r²SCAN predicts that In2 Mg8 Pt1 [Immm] has a plasma frequency of 5.20 eV, a rms Fermi velocity of 8.28 ×10⁵ m/s, a resistivity times mean free path of 16.2 ×10⁻¹⁶ Ω m², a lowest plasma frequency of 4.92 eV, a highest plasma frequency of 5.40 eV and a resistivity times mean free path along best axis of 15.5 ×10⁻¹⁶ Ω m².
r²SCAN predicts that Pd5 Sr2 Zn4 [Fmmm] has a plasma frequency of 4.42 eV, a rms Fermi velocity of 6.48 ×10⁵ m/s, a resistivity times mean free path of 17.9 ×10⁻¹⁶ Ω m², a lowest plasma frequency of 3.34 eV, a highest plasma frequency of 6.01 eV and a resistivity times mean free path along best axis of 11.0 ×10⁻¹⁶ Ω m².
r²SCAN predicts that SrAg2Zn2 [I4/mmm] has a plasma frequency of 6.07 eV, a rms Fermi velocity of 8.20 ×10⁵ m/s, a resistivity times mean free path of 12.0 ×10⁻¹⁶ Ω m², a lowest plasma frequency of 4.85 eV, a highest plasma frequency of 6.60 eV and a resistivity times mean free path along best axis of 10.4 ×10⁻¹⁶ Ω m².
r²SCAN gives Ba2 Sr3 Zn7 [P-62m] a plasma frequency of 2.59 eV, a rms Fermi velocity of 3.43 ×10⁵ m/s, a resistivity times mean free path of 30.0 ×10⁻¹⁶ Ω m², a lowest plasma frequency of 1.47 eV, a highest plasma frequency of 3.97 eV and a resistivity times mean free path along best axis of 15.0 ×10⁻¹⁶ Ω m².
r²SCAN predicts that CaNi2Sb [R-3m] has a plasma frequency of 4.69 eV, a rms Fermi velocity of 5.38 ×10⁵ m/s, a resistivity times mean free path of 13.5 ×10⁻¹⁶ Ω m², a lowest plasma frequency of 1.91 eV, a highest plasma frequency of 5.58 eV and a resistivity times mean free path along best axis of 9.89 ×10⁻¹⁶ Ω m².
r2SCAN+rVV10 predicts that Nb2 Rh1 S6 [C2/m] has a plasma frequency of 2.38 eV, a rms Fermi velocity of 4.38 ×10⁵ m/s, a resistivity times mean free path of 38.6 ×10⁻¹⁶ Ω m², a lowest plasma frequency of 0.38 eV, a highest plasma frequency of 3.89 eV and a resistivity times mean free path along best axis of 14.7 ×10⁻¹⁶ Ω m².
r²SCAN predicts that Al1 Hf1 Zn1 [Imma] has a plasma frequency of 3.20 eV, a rms Fermi velocity of 3.62 ×10⁵ m/s, a resistivity times mean free path of 18.8 ×10⁻¹⁶ Ω m², a lowest plasma frequency of 2.97 eV, a highest plasma frequency of 3.33 eV and a resistivity times mean free path along best axis of 16.9 ×10⁻¹⁶ Ω m².
r²SCAN gives Al3 Cu2 Hf3 Rh1 [P-62m] a plasma frequency of 3.33 eV, a rms Fermi velocity of 3.49 ×10⁵ m/s, a resistivity times mean free path of 16.8 ×10⁻¹⁶ Ω m², a lowest plasma frequency of 2.76 eV, a highest plasma frequency of 4.24 eV and a resistivity times mean free path along best axis of 11.2 ×10⁻¹⁶ Ω m².